Calculated properties

Pb6MgZnSe8 (P2/m) by PBE → ΔEf -0.60 eV per atom
Nb3Ga (Pm-3m) by PET-OMAD-S (machine-learned potential) → ΔEf -0.15 eV per atom
Y6ScAlN8 (C2/m) by LDA → ΔEf -2.02 eV per atom
stishovite (SiO2) (P42/mnm) by PBEsol (remark: doubtful: it includes the strain energy of another functional's geometry) → ΔEf -2.80 eV per atom; vs experiment: formation enthalpy -874.4 kJ/mol (stishovite, 298 K)